Hf₃C₂ in P6₃/mmc, No. 194, P = 6 GPa; PBEsol; mean atomic volume: 14.4 A^3/atom
V₃Ta₂Si in P6₃/mmc, No. 194, under biaxial strain of +4.5% in the (0001) plane; PBE; mean atomic volume: 15.5 A^3/atom